At the DFT (r2SCAN) level, V_O near the a-SiO₂/a-InGaZnO₄ interface, model 2 (d = 2.9 Å from interface 1 into a-SiO₂, local coordination 2 × Si) (remark: one site in one model; shallow levels aren't counted; includes a wider rearrangement of the stack; the carrier is trapped on other atoms nearby) shows a stable charge with the Fermi level at the VBM of amorphous InGaZnO4 of 2 e and a stable charge with the Fermi level at the CBM of amorphous InGaZnO4 of 0.00 e. According to HISS, an O vacancy with 2 N in place of 2 O beside it near the interface of amorphous Al2O3 on amorphous InGaZnO4 (6.4 Å into the amorphous InGaZnO4 from interface 1) (remark: one site in one model; shallow levels aren't counted; includes a wider rearrangement of the stack) has a stable charge with the Fermi level at the VBM of amorphous InGaZnO4 of 4 e and a stable charge with the Fermi level at the CBM of amorphous InGaZnO4 of 0.00 e.